Simulation summary

Formula; Space group; System; Theory; Distance from the B defect atom to the nearest Si site of the perfect lattice [Å]
zirconium silicide ZrSi2; Cmcm; rearranged defect that replaces one Zr with B; r²SCAN; 0.31